Simulation summary

| Compound | Space group | System | Method | Result |
|---|---|---|---|---|
| nickel thiogallate (NiGa2S4) | #12 | -4.5% uniaxial strain along [010], other dimensions held | HSE06 | largest spin moment on one atom 1.534 μB |
| WMo2S5Te | P3m1 | - | r2SCAN+D3(BJ) | energy of formation -0.87 eV per atom |